{"formula": "LiCa6Mg4ScS12", "sg": "#5", "xc": "r2SCAN+rVV10", "static relative permittivity ε_r screening a point charge": 13.0}
{"formula": "SrMgCdP2", "sg": "Cm", "xc": "PBEsol", "static relative permittivity ε_r screening a point charge": 16.5}
{"formula": "TlInSe2", "sg": "#122", "xc": "r2SCAN+rVV10", "static relative permittivity ε_r screening a point charge": 19.3}
{"formula": "TiO2", "sg": "#60", "xc": "r²SCAN", "static relative permittivity ε_r screening a point charge": 242.0}
{"formula": "ordered ZnGeAs0.5P1.5", "sg": "#5", "xc": "r²SCAN", "static relative permittivity ε_r screening a point charge": 12.8}
{"formula": "Bi3SbS6", "sg": "#6", "xc": "r2SCAN+rVV10", "static relative permittivity ε_r screening a point charge": 69.9}
{"formula": "ordered In0.3Al0.7Sb", "sg": "#21", "xc": "r2SCAN+rVV10", "static relative permittivity ε_r screening a point charge": 12.7}
{"formula": "ordered Ga0.5Al0.5Sb", "sg": "#115", "xc": "r2SCAN+rVV10", "static relative permittivity ε_r screening a point charge": 13.5}